Formula  System  Method  Remark  ¹¹⁵In C_Q [MHz]
reduced-density amorphous InGaZnO4 (ρ = 4.75 g cm⁻³)  In atom (bonded to 5 O; 3.62 Å from the defect) at interstitial H (charge -1; as a hydroxyl; nearest metals Zn at 2.4 Å, In at 2.7 Å, In at 2.8 Å, Zn at 2.9 Å and In at 2.9 Å)  LAK on r2SCAN geometries  such values missed their lab check, which had only other elements; a learned potential made the glass; metals trap two of the electrons, and in HSE06 such forms are almost never as stable as charge +1; includes a lasting rearrangement of the glass  -140